Task: estimate the self-consistent phonons (a learned potential corrected by PBEsol, on DFT's structure as the potential relaxed it when warm) result for orthorhombic Rb2Pt3Te4 (Fddd) (temperature: 300).
Answer: static ω_min in the superlattice (300 K, SCPH, PBEsol-corrected MLIP) 8 1/cm, static-limit frequency of the softest cell-doubling zone-boundary mode at room temperature from SCPH with a PBEsol-corrected interatomic potential 8 1/cm, static SCPH frequency of the lowest Γ-point optical mode at room temperature with a PBEsol-corrected potential 12 1/cm, anharmonicity score σ^A with nuclear quantum effects at room temperature from SCPH using an ML potential corrected to PBEsol 0.25, volume per atom at room temperature (SCPH, PBEsol-corrected ML potential) 31.70 A^3/atom and vibrational Helmholtz free energy F_vib at room temperature from SCPH calculations with a PBEsol-corrected interatomic potential -72.5 meV/atom

Task: estimate the self-consistent phonons (a learned potential corrected by PBEsol, on DFT's structure as the potential relaxed it when warm) result for orthorhombic LiLuO2 (Pnma) (temperature: 300).
Answer: static ω_min in the superlattice (300 K, SCPH, PBEsol-corrected MLIP) 35 1/cm, static-limit frequency of the softest cell-doubling zone-boundary mode at room temperature from SCPH with a PBEsol-corrected interatomic potential 35 1/cm, static SCPH frequency of the lowest Γ-point optical mode at room temperature with a PBEsol-corrected potential 51 1/cm, anharmonicity measure σ at room temperature (SCPH, PBEsol-corrected potential) 0.25, volume per atom at room temperature (SCPH, PBEsol-corrected ML potential) 11.69 A^3/atom and vibrational Helmholtz free energy F_vib at room temperature from SCPH calculations with a PBEsol-corrected interatomic potential 34.4 meV/atom

Q: What does self-consistent phonons (a learned potential corrected by PBEsol, on DFT's structure as the potential relaxed it when warm) give for Ruddlesden-Popper Sr2HfO4 (temperature: 300)?
A: The static ω_min in the superlattice (300 K, SCPH, PBEsol-corrected MLIP) is -51 1/cm, the static-limit frequency of the softest cell-doubling zone-boundary mode at room temperature from SCPH with a PBEsol-corrected interatomic potential is -51 1/cm, the static SCPH frequency of the lowest Γ-point optical mode at room temperature with a PBEsol-corrected potential is 91 1/cm, the anharmonicity score σ^A with nuclear quantum effects at room temperature from SCPH using an ML potential corrected to PBEsol is 0.39, the volume per atom at room temperature (SCPH, PBEsol-corrected ML potential) is 15.19 A^3/atom and the lowest dynamically stable temperature from SCPH with a PBEsol-corrected potential is 1160 K.